First-principles data

the WRu₆Al₅ (0 1 0) surface [No. 65] (12.7 Å film) was studied in WC, where its electron work function equals 4.6 eV.